Computed values

Formula & Symmetry & Functional & Density [g/cm³] & Energy above competing phases [meV/atom] & Cohesive energy [eV/atom] \\
\hline
GaAl$_2$GeSiAs$_3$ & #160 & r²SCAN & 4.15 & 27 & 3.80 \\